Calculated properties

Compound; Symmetry; Method; Result
TaS; R-3m; r2SCAN meta-GGA; magnetic moment 0.00 Bohr magnetons per atom
Zr2Nb2In; P4/nmm; DFT (PBEsol); ΔEf -0.14 eV atom⁻¹
TiTa5B12; P6/mmm; r2SCAN meta-GGA; average volume per atom 9.0 A^3/atom
Sr3SnI2; Fddd; r2SCAN+rVV10; maximum directional lattice thermal conductivity at 300 K from the Boltzmann transport equation with r2SCAN 0.58 W/(m K)
BaNiF6 (barium hexafluoronickelate(IV)); R-3m; HSE06 hybrid DFT; calculated Eg^dir 4.07 eV
CdZnInOF5; Cmmm; HSE06 hybrid DFT; calculated Eg^dir 3.76 eV
ZnInAlO4; Cmcm; r2SCAN meta-GGA; maximum directional lattice thermal conductivity at 300 K from the Boltzmann transport equation with r2SCAN 20.88 W/(m K)
KNbSi2O7; P4bm; r2SCAN meta-GGA; "theoretical density 3.19 g/cm3; energy above the convex hull of competing phases -12 meV atom⁻¹; cohesive energy Ec 6.26 eV atom⁻¹"
SrCaMgPd2; Pnma; r2SCAN meta-GGA; average volume per atom 24.4 A^3/atom
LiCu2Ge; Fm-3m; r2SCAN meta-GGA; calculated band gap Eg 0.00 eV
BiNbO4 (bismuth orthoniobate); P2/c; r2SCAN meta-GGA; magnetic moment 0.00 Bohr magnetons per atom
AlTi3Mo2N3; P4/mmm; r2SCAN meta-GGA; "shear modulus G 131 GPa; Young modulus 333 GPa"